Simulation summary

| Crystal | Symmetry | Functional | 4p orbital population per Ge atom (occupied states) | Band center ε_4p − E_F of occupied Ge states [eV] | 3p orbital population per Si atom (occupied states) | Band center ε_3p − E_F of occupied Si states [eV] |
|---|---|---|---|---|---|---|
| Y2Au2GeSi | P-6m2 | r²SCAN | 3.4 | -3.06 | 3.4 | -3.03 |